Calculated properties

cubic Co in Fm-3m; LDA (VWN); net magnetization: 1.6 μB/atom [lab value: saturation moment per atom = 1.75 μB (fcc)]
orthorhombic ordered Sn0.5Si0.5O2 in F222, (001) in-plane biaxial strain of -3%; PBE+D3(BJ); theoretical minimum direct band gap: 2.384 eV